First-principles data

formula & symmetry & case & method & remark & result \\
\hline
Ru6CoCuAl8 & P4/mmm & neutral Ru vacancy (site 1 of 4), 32-atom cell & HSE06 & - & electronic density of states near the Fermi level (within about 0.4 eV) 0.332 states/eV per atom \\
tungsten titanium oxide (WTiO$_4$) & No. 26 & (110) surface, slab thickness = 3.6 Å & r2SCAN & - & calculated band-gap energy 0.62 eV \\
YFe$_2$BSi & No. 107 & neutral B vacancy, relative to the pure elements, supercell of 25 atoms & MACE-MPA-0 (machine-learned potential) & - & energy of formation 2.26 eV \\
Ta4Co3 & P6/mmm & neutral Ta vacancy (15-fold site), 28-atom cell & PBEsol & - & electronic density of states near the Fermi level (within about 0.4 eV) 1.069 states/eV per atom \\
intermetallic Cs$_8$AgAu$_3$Bi$_4$ & No. 12 & - & PBEsol+D3 & - & E$_{form}$ -0.39 eV atom⁻¹ \\
nickel indium telluride (Ni$_5$InTe) & No. 123 & Se dopant on a Te site, substituted fraction x = 1/4 & HSE06 & - & energy of substitution -0.11 eV \\
In$_7$N$_3$P$_3$As & No. 8 & - & optB88-vdW & - & electronic density of states near the Fermi level (within about 0.4 eV) 0.045 states/eV per atom \\
Pt3PdCoNiSi6 & Pm & - & HSE06 & - & E$_{form}$ -0.59 eV atom⁻¹ \\
K2TlFeO4 & I-4, #82 & Pb on the Fe site (Pb_Fe), 1/4 substitution & r2SCAN & not the ground state & largest atomic spin magnetic moment 3.943 μB \\
AuAgS4 & P2/c & neutral Ag vacancy, 24-atom cell, from the pure elements & PBEsol & - & energy of formation 0.78 eV \\
intermetallic Ti$_2$TaNi (110) & No. 123 & slab thickness = 8.4 Å & HSE06 & - & calculated band-gap energy 0.00 eV \\
intermetallic CaAuAl (100) & No. 129 & slab thickness = 19.3 Å & PBEsol & - & work function φ 3.63 eV \\
intermetallic YPtAg$_2$ (100) & No. 139 & slab thickness = 8.0 Å & r2SCAN+SOC & - & electronic density of states near the Fermi level (within about 0.2 eV) 0.499 states/eV per atom \\
intermetallic Ca$_2$Pd$_2$Bi (100) & No. 127 & slab thickness = 11.6 Å & r2SCAN+rVV10+SOC & - & work function φ 2.92 eV \\
KScTeS & No. 12 & - & HSE06 & - & calculated band-gap energy 1.59 eV \\
magnesium platinum phosphide (MgPt$_5$P) & No. 123 & S dopant on a P site, substituted fraction x = 1/4 & HSE06 & - & electronic density of states near the Fermi level (within about 0.4 eV) 0.271 states/eV per atom \\
KFeAgF6 & C2 & (100) surface, 5.9 Å film & r2SCAN & - & largest atomic spin magnetic moment 3.967 μB \\
intermetallic Mg$_4$In$_3$Cd & No. 123 & - & r2SCAN & - & volume per atom 22.2 Å3/atom \\
HfP$_2$O$_6$Cl$_2$ & No. 164 & - & vdW-DF-C09 & doubtful: it relaxed to a cell whose proportions differ from the given one's by over 8% & conduction-band effective mass 0.93 m_e \\
Y$_2$MnAsO$_8$ (100) & No. 119 & slab thickness = 10.6 Å & HSE06 & - & magnetic moment per atom 0.17 μB per atom \\
intermetallic Ti$_3$AgAl$_4$ & No. 10 & - & MS-B86bl & doubtful: it includes the strain energy of another functional's geometry & E$_{form}$ -0.33 eV atom⁻¹ \\
Ti$_3$GeN$_2$ & No. 194 & neutral Ge vacancy, calculated in a cell of 48 atoms & HSE06 & - & electronic density of states near the Fermi level (within about 0.4 eV) 0.364 states/eV per atom \\
strontium magnesium gold germanide (Sr$_2$MgAu$_4$Ge$_3$) & No. 115 & neutral Mg on the Au site (site 3 of 3), relative to the pure elements, supercell of 30 atoms & r2SCAN+rVV10 & - & energy of formation 1.41 eV \\
SnPS3 & - & sheet & PBEsol & - & calculated largest E$_g$ near the Fermi energy 1.585 eV; calculated ε(lowest unoccupied) − ε(highest occupied) 1.585 eV \\
lanthanum thallium bismuth selenide (LaTl$_2$BiSe$_4$) & No. 10 & - & HSE06 & - & calculated largest E$_g$ near the Fermi energy 1.086 eV; calculated ε(lowest unoccupied) − ε(highest occupied) 1.086 eV \\
SnPbSi$_4$Ge$_6$ & No. 5 & - & PET-OMat-S (machine-learned potential) & - & modulus of rigidity (Hill average) 39.42 GPa; polycrystalline Young's modulus (Hill) 96.47 GPa; highest zone-center phonon frequency of the computed cell 375.6 cm-1; excess enthalpy over a mechanical mixture of C2221 SnSi$_2$Ge$_3$ and C2221 PbSi$_2$Ge$_3$ 1.038 meV per atom; Poisson's ratio (Hill) 0.224; polycrystalline longitudinal sound velocity 4.750 km/s \\
Ca3Mg4 & P63/m & (0001) surface, 5.4 Å film & HSE06 & doubtful: it includes the strain energy of another functional's geometry & surface energy γ 0.54 J/m2 \\
RuPt2CuAl8 & P422 & Fe substituting for Pt (next to 8 Al and 2 Cu), 1 in 8 & r2SCAN & - & length of lattice vector a 5.999 Å; cell length c 5.446 Å; average nearest-neighbor distance at the 10-coordinate dopant site 2.530 Å; ΔV$_{atom}$/V$_{atom}$ 3.680 % \\
GaSF & No. 160 & 2D sheet, number of layers: 2 & r2SCAN & doubtful & E$_{vac}$ − E$_{CBM}$ 3.26 eV \\
intermetallic Y$_2$AuCu$_4$Ga$_3$ & No. 115 & - & WC & - & electronic density of states near the Fermi level (within about 0.4 eV) 0.530 states/eV per atom \\
VPdAu & I4mm & (110) surface, 7.8 Å film & r2SCAN & doubtful & surface energy γ 1.46 J/m2 \\
intermetallic ScPtPdIn (110) & No. 216 & slab thickness = 6.9 Å & BLYP & doubtful: it includes the strain energy of another functional's geometry & surface energy γ 0.76 J/m2 \\